Computed values

ordered Ag$_2$BeSiTe$_{3.875}$Se$_{0.125}$ in P1 / HSEsol / bandgap calculated with spin–orbit coupling (SOC): 1.52 eV / density: 5.84 g/cm³ / formation energy ΔE$_{cp}$ relative to the most competing phases: 5 meV per atom
AgAlSnSe4 in I-4, (110) surface / r2SCAN+rVV10 / surface energy per unit area: 0.68 J m⁻²
Pd5Ag2Sb in I4/mmm / r²SCAN / calculated E$_{gap}$: 0.00 eV
CaHg$_3$ in P6$_3$/mmc / r2SCAN+rVV10 / degree of elongation of the equilibrium particle shape: 1.04 / Wulff shape flatness: 1 / largest {hkl} Wulff area fraction: 26 % / mean surface energy of the equilibrium morphology: 0.74 J m⁻² / formation energy E$_f$ of 5 nm NPs: -0.320 eV per atom / Wulff shape sphericity Ψ: 0.97
NiTiTe$_2$ in Cmce / r2SCAN+rVV10 / density: 6.63 g/cm³ / formation energy ΔE$_{cp}$ relative to the most competing phases: -30 meV per atom / cohesive energy per atom: 4.38 eV per atom / density of states at the Fermi energy: 0.26 per eV per atom
LiNiBO$_3$ in P$\bar{6}$, neutral vacancy on the O sublattice (VO) / r2SCAN+U / change in net spin moment caused by a single vacancy: 0.00 μB
Rb$_3$YF$_6$ in Fm$\bar{3}$m / r2SCAN+rVV10 / magnetization M: 0.00 Bohr magnetons per atom
MnNi$_6$Zn in P4/mmm / r²SCAN / degree of elongation of the equilibrium particle shape: 1.01 / Wulff shape flatness: 1 / mean surface energy of the equilibrium morphology: 2.135 J m⁻² / formation energy E$_f$ of 5 nm NPs: 0.036 eV per atom / Wulff shape sphericity Ψ: 0.94
Dy$_3$Ag$_6$Sn$_5$(011) surface in Immm / r2SCAN+rVV10 / surface energy per unit area: 1.03 J m⁻²
Y7Cu16TiO32 in P1 / r2SCAN+U / modulus of elasticity in shear: 72 GPa / Young's modulus (Y): 191 GPa
RbK2ScV2O8 in P-3m1, no. 164, (0001) surface plane, atoms: as cut / band alignment in G0W0 (on r2SCAN's bands) / quasiparticle ionisation energy (IE) from G_0W_0: 7.26 eV / EA (G0W0): 1.60 eV
La$_7$MnTa$_8$O$_8$N$_{16}$ in P1 / HSE (remark: the magnetic order is undecided) / magnetization M: 0.10 Bohr magnetons per atom
CuZn$_2$AlS$_4$ in I$\bar{4}$2m / r²SCAN / optical dielectric constant calculated with r2SCAN: 5.72
Ag4TeSe5 in I4/m / r²SCAN / density: 7.25 g/cm³ / formation energy ΔE$_{cp}$ relative to the most competing phases: 16 meV per atom / cohesive energy per atom: 2.72 eV per atom / density of states at the Fermi energy: 0.45 per eV per atom
WGa$_{31}$Sb$_{24}$As$_8$ in Cm / r2SCAN+rVV10 (remark: the magnetic order is undecided) / magnetization M: 0.02 Bohr magnetons per atom
AuGa26As27 in F-43m / r²SCAN / atomic volume: 22.8 Å^3/atom
LiTiO(AsO$_4$) in Pnma / r2SCAN+rVV10 / compression modulus: 107 GPa
Hf$_4$TaRu$_5$ in P4/mmm / r²SCAN / degree of elongation of the equilibrium particle shape: 1.02 / Wulff shape flatness: 1 / mean surface energy of the equilibrium morphology: 2.445 J m⁻² / formation energy E$_f$ of 5 nm NPs: -0.436 eV per atom / Wulff shape sphericity Ψ: 0.94
AgCuSO4 in Fdd2, no spin / HSE / calculated E$_{gap}$: 3.05 eV
CaGa$_2$P$_2$ in P6$_3$/mmc / r²SCAN / density: 3.83 g/cm³ / formation energy ΔE$_{cp}$ relative to the most competing phases: -34 meV per atom / cohesive energy per atom: 3.72 eV per atom; vs experimental value: density = 3.853 g/cm³ (hexagonal, single crystal, 200 K, X-ray density)
CaLa$_2$Te$_4$(110) surface in P2/m / r2SCAN+rVV10 / surface energy per unit area: 0.54 J m⁻²
CaCu2Zn3 in P6/mmm, (10-10) surface / r²SCAN / non-dissociative H$_2$O adsorption energy with the r2SCAN functional: -0.76 eV
Cd4OF6 in P42/nmc / r²SCAN / magnetization M: 0.00 Bohr magnetons per atom
Ga3AsTe2Se in Cm, Cr on Ga's site / the study of a defect (r2SCAN+rVV10, against HSE06's band edges) / defect formation energy (DFE) with E$_F$ at the center of the band gap, under defect-favoring growth conditions: 1.39 eV
Sc8Ni2Ru in C2/m, (20-1) surface, no spin / r²SCAN / vacuum work function: 3.21 eV
Li3Ga2 in R-3m, (0001) surface / r²SCAN (remark: on (0001), next to Li) / ΔE‡_diss(H$_2$*, r²SCAN): 0.24 eV / ΔE‡_diss from H$_2$(g) (r²SCAN): 0.143 eV / DFT-r2SCAN transition-state energy for bond cleavage in H$_2$: 0.14 eV
Zr$_2$InC MAX phase(0001) surface / RPBE (remark: on the Zr side of (0001), nearest to Zr) / DFT-RPBE N$_2$ dissociation barrier starting from the gas-phase molecule: 0.04 eV
YCo$_3$B$_2$ in P6/mmm, double counting: fixed, kelvin: 600 / r2SCAN+DMFT at 600 K with a fixed double counting / magnetic-ion contribution to the states at the poorer edge of the DMFT gap (0 if there is no gap or a wide band sets it): 0.00 %
CuV$_2$Te$_4$ in Pm / r²SCAN / E$_f$: -0.43 eV per atom
Ta$_{63}$VN$_{64}$ in Fm$\bar{3}$m / GGA-PBEsol / density: 15.28 g/cm³ / formation energy ΔE$_{cp}$ relative to the most competing phases: 296 meV per atom / density of states at the Fermi energy: 0.39 per eV per atom
YWN$_3$ in C2/c, Pd incorporated on the Y sublattice (PdY) / the study of a defect (r2SCAN, against HSE06's band edges) / defect formation energy (DFE) with E$_F$ at the center of the band gap, under defect-favoring growth conditions: 5.14 eV
ordered MgSn$_{0.5}$Ge$_{0.5}$P$_2$ in I$\bar{4}$ / HSE / atomic volume: 23.5 Å^3/atom